Calculated properties

* α-cristobalite SiO2(101) with 4.9 single silanols per nm², reaction Al-O-H* + AlMe3 → Al-O-AlMe2* + CH4 (next cycle's ligand exchange; following O-H* + AlMe3 → O-AlMe2* + CH4 and then O-AlMe2* + H2O → O-AlMe(OH)* + CH4 and then O-AlMe(OH)* + H2O → O-Al(OH)2* + CH4; the grafted Al is bonded to one O and one OH of the surface), 1.63 nm² cell: transition-state theory on rev-vdW-DF2//r2SCAN+rVV10 (remark: r2SCAN+rVV10 missed its lab check on barriers; a barrierless path may exist; the reference surface relaxed to a lower form; the starting fragment isn't quite the equation's) log10 of the rate constant of crossing the barrier in s⁻¹ (from the adsorbed state, 100 °C) 10.2, log10 of the rate constant of crossing the barrier in s⁻¹ (from the adsorbed state, 200 °C) 10.9, log10 of the rate constant of crossing the barrier in s⁻¹ (from the adsorbed state, 300 °C) 11.3, log10 of the rate constant of crossing the barrier in s⁻¹ (from the adsorbed state, 400 °C) 11.7